compound & system & functional & remark & 0 K thermochemical threshold energy [eV] \\
\hline
gas-phase dissociative ionization e⁻ + GeH2(vinyl) → GeH(vinyl)⁺ (rearranged) + H + 2 e⁻ & - & CCSD(T)//ωB97X-D3(BJ) & not checked against measurements & 9.78 \\
the gas-phase dissociative electron attachment e⁻ + BH2(SiMe3) → BH(SiMe3)⁻ + H & - & B2GP-PLYP-D3(BJ)//ωB97X-D3(BJ) & not checked against measurements & 3.44 \\
gas-phase dissociative ionization e⁻ + MgCl(OMe) → MgCl + OCH3⁺ (rearranged) + 2 e⁻ & - & CCSD(T)//ωB97X-D3(BJ) & not checked against measurements & 11.30 \\
GaHI⁻ formation by electron attachment to gas-phase GaHI$_{2}$ with loss of a neutral iodine atom & - & CCSD(T)//ωB97X-D3(BJ) & not checked against measurements & 0.79 \\
the gas-phase dissociative electron attachment e⁻ + TiCl4(CO) → TiCl3(CO) + Cl⁻ & - & B2GP-PLYP-D3(BJ)//ωB97X-D3(BJ) & not checked against measurements & 0.03 \\
dissociative (e,2e) reaction of gas-phase GaBr$_{3}$(CO) leading to neutral GaBr$_{2}$(CO) and the Br⁺ ion & - & PBE0-D3(BJ)//ωB97X-D3(BJ) & not checked against measurements & 15.33 \\
gas-phase dissociative electron attachment e⁻ + SiHMeCl2 → SiHMeCl⁻ + Cl & - & r2SCAN-D4//ωB97X-D3(BJ) & not checked against measurements & 3.28 \\
the gas-phase dissociative ionization e⁻ + SiH3CH2SiH2Me → SiH3CHSiH2CH3⁺ (rearranged) + H + 2 e⁻ & parent molecule: 1,3-disilabutane & B2GP-PLYP-D3(BJ)//ωB97X-D3(BJ) & not checked against measurements & 10.08 \\
gas-phase electron-impact dissociative ionization Mo(CO)(NH3) + e⁻ → CO⁺ + Mo(NH3) + 2e⁻ & - & ωB97M-V//ωB97X-D3(BJ) & not checked against measurements; a ground state's spin is unsure & 15.40 \\
gas-phase dissociative electron attachment e⁻ + YCl3(SMe2) → YCl3⁻ + Me2S & - & r2SCAN-D4//ωB97X-D3(BJ) & not checked against measurements & -0.31 \\
dissociative (e,2e) reaction of gas-phase SbO$_{2}$Br leading to neutral SbO$_{2}$ and the Br⁺ ion & - & B2GP-PLYP-D3(BJ)//ωB97X-D3(BJ) & not checked against measurements & 13.81 \\
dissociative electron attachment to gas-phase Mo(CO)5(N2) producing Mo(CO)4(N2)⁻ and CO & - & r2SCAN-D4//ωB97X-D3(BJ) & not checked against measurements & -0.30 \\
gas-phase reaction e + SnCl(NH$_{2}$)$_{2}$ → NH$_{2}$⁺ + SnCl(NH$_{2}$) + 2e & - & r2SCAN-D4//ωB97X-D3(BJ) & not checked against measurements & 12.31 \\
polar dissociation of an isolated SiH(SH) molecule to SiH⁺ and SH⁻ by electron impact & - & r2SCAN-D4//ωB97X-D3(BJ) & not checked against measurements & 9.80 \\
dissociative ionization of gas-phase SbH$_{2}$(SH) by electron impact to give SbH(SH)⁺ + H + 2e⁻ & - & r2SCAN-D4//ωB97X-D3(BJ) & not checked against measurements & 10.43 \\
gas-phase dissociative electron attachment e⁻ + CHCl=CHCl → CHClCH⁻ (as loosely held pieces) + Cl & parent molecule: (Z)-1,2-dichloroethylene & B2GP-PLYP-D3(BJ)//ωB97X-D3(BJ) & not checked against measurements & 0.71 \\